Calculated properties

Calculations on orthorhombic NaPd₃Si₂ [Imm2] (after r2SCAN structural relaxation, unit cell with c < a < b) with LAK + Boltzmann transport with a constant relaxation time (remark: the same calculation in r2SCAN missed its lab check on Hall coefficients for a constant mean free path) yield a normal Hall coefficient at 295 K (low field along a, negative for n-type conduction) of 2.56 ×10⁻¹⁰ m³/C, an ordinary low-field Hall coefficient R_H for B ∥ b at 295 K (negative for electrons) of -12.2 ×10⁻¹⁰ m³/C, a R_H (ordinary, B → 0, B ∥ c, T = 295 K, negative if electron-like) of -7.30 ×10⁻¹⁰ m³/C and an orientation-averaged normal Hall coefficient at 295 K (low field, negative for n-type conduction) of -5.66 ×10⁻¹⁰ m³/C. Calculations on orthorhombic Zr₅Rh₂In₄ [Pbam] (after r2SCAN structural relaxation, unit cell with c < a < b) with PBEsol + Boltzmann transport with a constant relaxation time (remark: the same calculation in r2SCAN missed its lab check on Hall coefficients for a constant mean free path; so anisotropic that a polycrystal's value can lie far from the mean) yield a normal Hall coefficient at 295 K (low field along a, negative for n-type conduction) of -10.5 ×10⁻¹⁰ m³/C, an ordinary low-field Hall coefficient R_H for B ∥ b at 295 K (negative for electrons) of -4.21 ×10⁻¹⁰ m³/C, a R_H (ordinary, B → 0, B ∥ c, T = 295 K, negative if electron-like) of -41.0 ×10⁻¹⁰ m³/C and an orientation-averaged normal Hall coefficient at 295 K (low field, negative for n-type conduction) of -18.5 ×10⁻¹⁰ m³/C.